Formula  Space group  System  Functional  Remark  Result  experiment
NiCu2  C2/m  -  DFT-PBEsol  -  density of states within about 0.2 eV of the Fermi energy 0.731 states/eV per atom  -
Cd1 Cu4 Sc1  F-43m  on the lattice of ScCu4In  PET-OMAD-S (machine-learned potential)  -  lowest zone-center optical phonon frequency (negative if imaginary) 103.5 cm^-1  -
O1 Sr1  F-43m  on the lattice of BaO  WC  -  computed bandgap 2.04 eV  unstrained O1 Sr1 (Fm-3m): band gap 5.8 eV
Bi1 O4 Y1  P2/c  -  DFT (LDA)  doubtful: it includes the strain energy of another functional's geometry  E<sub>f</sub> -2.42 eV/atom  -
CsRbKP  F-43m  -  PET-MAD-S 1.6+D3(BJ) (machine-learned potential)  without LO-TO splitting  ω<sub>max</sub>(Γ) 129 cm^-1  -
Hf3TiRh4P4  P-43m  -  PBEsol+DMFT  -  maximum dynamically screened moment of a d shell in the paramagnetic state 0.000 Bohr magnetons; largest instantaneous d-shell magnetic moment 1.539 Bohr magnetons  -
Cu3SeS  R3  -  DFT-r2SCAN  -  volume 15.9 Å^3/atom  -
Au2 Br6 La1 Rb1  R3  on the lattice of RbLaIn2Br6  DFT-r2SCAN  doubtful: two programs disagree under PBEsol  computed bandgap 2.16 eV  -